{"compound": "the reaction N2H4* → 2 NH2* on Rh(111) precovered with 1.3 acac per nm²", "system": "1.57 nm² cell, acac: acetylacetonate", "method": "harmonic transition-state theory on RPBE//rev-vdW-DF2", "remark": "any barrier to entering the layer is left out", "log10 γ (reaction probability per gas-phase collision with the surface, no blocking by the layer, 300 °C)": -1.4}
{"compound": "dissociation of adsorbed N₂H₄ into 2 adsorbed NH₂ on Ru(0001) at a Cp precoverage of 1.3 nm⁻²", "system": "lateral cell area: 1.59 nm²", "method": "harmonic transition-state theory on RPBE//rev-vdW-DF2", "remark": "any barrier to entering the layer is left out", "log10 γ (reaction probability per gas-phase collision with the surface, no blocking by the layer, 300 °C)": -3.2}
{"compound": "reaction Mo(C6H6)2* → Mo(cyclo[CCHCHCHCHCH])(C6H6)* + H* on Mo(110) precovered with 4.6 NH per nm²", "system": "lateral cell area: 1.75 nm²", "method": "harmonic transition-state theory on r2SCAN+rVV10//rev-vdW-DF2", "remark": "the same calculation in rev-vdW-DF2 missed its lab check on clean surfaces' barriers; any barrier to entering the layer is left out; may be too fast, as any rise to the separated fragments isn't counted", "log10 γ (reaction probability per gas-phase collision with the surface, no blocking by the layer, 300 °C)": 0.0}